Calculated properties

r²SCAN run on GdScO3 [P3m1, #156] finished: highest spin moment of any atom = 6.745 μ_B
PBEsol run on NaLaTi2O6 [P4/mmm, #123] (remark: doubtful) finished: hole eff. mass (directional harmonic avg.) = 1.226 m_0
PET-OMat-S (machine-learned potential) run on CsCl-type TiZn finished: average volume per atom = 16 Å^3/atom
PET-OMAD-S (machine-learned potential) run on GaAl3P2As2 [Pm, #6], [001] axis strained uniaxially by +2.4% finished: average volume per atom = 22 Å^3/atom
r²SCAN run on WMoCu5Ir [Amm2] finished: average volume per atom = 13 Å^3/atom
LDA run on CdBiO2Cl [Cmcm] finished: theoretical density = 7.646 g/cc, mean nearest-neighbour distance = 2.401 Å, lattice parameter along the a axis = 5.562 Å, b lattice parameter = 11.20 Å, cell parameter along the c axis = 5.423 Å, average of the 4 shortest interatomic distances from the Cd site = 2.212 Å
Tersoff (force field) run on 2H-SiC [P63mc], -1% biaxial strain in the (0001) plane finished: energy relative to the unstrained structure = 3.922 meV atom⁻¹, mean in-plane stress (negative in compression) = -6.349 GPa
PBE run on FeAl [Pm-3m] finished: compression modulus = 177 GPa [observed: bulk modulus 138 GPa (298 K, isothermal)]
PBEsol run on HgZrNSb [P3m1, #156], in the HgTiNSb lattice (remark: doubtful) finished: density of states within about 0.2 eV of the Fermi energy = 0.216 states/eV per atom
MS2 run on SrSnF4 [R-3m] finished: hole eff. mass (directional harmonic avg.) = 2.977 m_0
PBE run on TaNb2AsO10 [Pm] finished: minimum first-shell coordination distance d_min of O = 1.711 Å, longest O–X distance (X = first-shell neighbor) = 1.931 Å
PET-MAD-S 1.6 (machine-learned potential) run on GeSi5N8 [Pm, #6], -1.2% biaxial strain parallel to (100) finished: energy relative to the unstrained structure = 4.332 meV atom⁻¹, mean in-plane stress (negative in compression) = -5.545 GPa